First-principles data

| compound | symmetry | theory | result |
|---|---|---|---|
| B4La2PtRh4 | Fmmm, orthorhombic | DFT-r2SCAN | ρλ figure of merit along the worst transport axis 27.5 ×10⁻¹⁶ Ω m² |
| Cs2Te2 | Pbam, orthorhombic | r2SCAN+rVV10 | computed minimum vertical band gap in the presence of SOC 1.31 eV |
| AgF6IrRb | C2, monoclinic | DFT-r2SCAN | average Rb Bader charge 0.94 e; average Ag Bader charge 0.81 e; average Ir Bader charge 2.16 e; average F Bader charge -0.65 e |
| MoRh5Zr6 | Cmmm, orthorhombic | DFT-r2SCAN | dip position in the reflection spectrum 440 nm; R at the reflectance dip 46 % |
| BrCl | Cmcm | r2SCAN+rVV10 | bulk modulus divided by modulus of rigidity 1.75; longitudinal sound velocity 2.60 km s⁻¹; shear wave velocity 1.48 km s⁻¹; mean sound speed 1.65 km s⁻¹; Debye temp. 161 K; minimum lattice thermal conductivity 0.33 W/m·K |
| Ge3TaTi4 | I4/mcm, tetragonal | DFT-r2SCAN | dip position in the reflection spectrum 550 nm; R at the reflectance dip 45 % |
| RhIr2B2 | P21/m | DFT-r2SCAN | density of electronic states at εF 0.52 per eV per atom |
| Al3Co | Pnma, orthorhombic | DFT-r2SCAN | density of electronic states at εF 0.24 per eV per atom |
| BaNdZn3GaO7 | P63mc | DFT-r2SCAN | Zn quadrupolar coupling constant CQ (absolute value) 13.9 MHz; position of the highest-frequency peak in the zinc NQR spectrum 4.00 MHz; EFG Vzz (Ga) 2.17 ×10²¹ V/m²; Ga-site field-gradient asymmetry parameter 0.00; Ga quadrupolar coupling constant CQ (absolute value) 8.99 MHz; position of the highest-frequency peak in the gallium NQR spectrum 4.50 MHz |
| La2GeTe | R3m | r2SCAN+rVV10 | atomic volume 32.9 Å^3/atom |
| Al3RuY2 | P63/mmc, hexagonal | DFT-r2SCAN | ⟨ε2^inter⟩ (800–2500 nm) 35 |
| BaGa2Mg3 | Immm, orthorhombic | DFT-r2SCAN | number of electrons in occupied 5p states per Ba atom 6.0; centroid of the occupied Ba 5p PDOS (EF = 0) -13.99 eV; number of electrons in occupied 4s states per Ga atom 1.6; centroid of the occupied Ga 4s PDOS (EF = 0) -5.96 eV; number of electrons in occupied 4p states per Ga atom 3.6; centroid of the occupied Ga 4p PDOS (EF = 0) -1.75 eV |
| HfPtZn11 | C2/m, monoclinic | DFT-r2SCAN | partial DOS of Hf 5d states at EF per eV and Hf atom 1.05; partial DOS of Pt 5d states at EF per eV and Pt atom 0.25; partial DOS of Zn 3d states at EF per eV and Zn atom 0.008 |
| CuMn2(AsO4)2 | P-1 | r2SCAN+U | TN 60 K; mean-field transition temperature TMF 119 K; Curie–Weiss θ -53 K; bandwidth of the spin-wave dispersion 88 meV; largest spin-wave velocity 2.0 km s⁻¹; lowest spin-wave speed c_min 0.26 km s⁻¹ |
| Ni3Rh3Ir2 | C2/m | DFT-r2SCAN | d ln μ/d ln V of the magnetic moment μ 3.74; hydrostatic bulk modulus 264 GPa |
| Ag3S8SbY3 | R-3m, rhombohedral | DFT-r2SCAN | modulus of elasticity in shear 18.6 GPa; Young modulus 50.7 GPa; Poisson's ratio 0.36; density ρ 4.73 g/cm^3; hydrostatic bulk modulus 58.3 GPa; universal anisotropy index A^U 3.2 |
| Po3ThTl2 | C2/m, monoclinic | r2SCAN+rVV10 | average Th Bader charge 1.89 e; average Tl Bader charge 0.40 e; average Po Bader charge -0.90 e |
| Cu2Mg6Rh | P-3m1, trigonal | DFT-r2SCAN | optical reflectivity R at 450 nm 71 %; optical reflectivity R at 550 nm 72 %; optical reflectivity R at 633 nm 72 %; optical reflectivity R at 650 nm 71 % |
| Cu2NbZr3 | P4/mmm, tetragonal | DFT-r2SCAN | net magnetic moment μ 0.00 Bohr magnetons per atom |
| Ac2MoO6Y | P21/c, monoclinic | r2SCAN+U shifted to the HSE06 gap | index of refraction at 589 nm for light polarized perpendicular to the ab-plane 2.22; b-axis refractive index at 589 nm 2.24; refractive index na at 589 nm 2.24 |
| NaLiSi2O5·2H2O | C2/c | DFT-r2SCAN | electron DOS effective mass 0.52 m₀; effective density of states at the conduction band edge at room temperature 9.4e+18 cm⁻³; energy difference between the first and second conduction bands 2.25 eV; effective mass of holes 4.5 m₀; hole DOS effective mass 5.1 m₀; VB effective density of states at room temperature 2.9e+20 cm⁻³ |
| AsBi2Pd8 | C2/m, monoclinic | DFT-r2SCAN | partial DOS of Pd 4d states at EF per eV and Pd atom 0.35; partial DOS of Bi 6s states at EF per eV and Bi atom 0.077; partial DOS of Bi 6p states at EF per eV and Bi atom 0.49; partial DOS of As 4s states at EF per eV and As atom 0.13; partial DOS of As 4p states at EF per eV and As atom 0.43 |
| MnAsO4·H2O | C2/c, monoclinic | r2SCAN+U | splitting between the top valence band and the next same-spin band 0.00 eV |
| MgS8Sc6 | Fm-3m, cubic | DFT-r2SCAN | interband contribution to ε2 at 0.5 eV 1.3; interband contribution to ε2 at 0.75 eV 0.82; interband contribution to ε2 at 1 eV 1.9; interband contribution to ε2 at 1.25 eV 4.6; interband contribution to ε2 at 1.5 eV 3.1; interband contribution to ε2 at 2 eV 0.89 |